Calculated properties

Within TM, cobalt aluminum silicide (CoAl2Si2) (C2/m) (remark: doubtful: it includes the strain energy of another functional's geometry) is found to have a formation enthalpy of -0.33 eV per atom.